DFT results

crystal	symmetry	case	functional	remark	calculated E$_{gap}$ [eV]
KSr$_{2}$O$_{6}$I	R-3	+1.5% biaxial strain in the (11-20) plane	DD-RSH-CAM	doubtful: the cells may differ in a second way, such as a distortion that only some of them made, so their differences needn't come from the stated change	6.96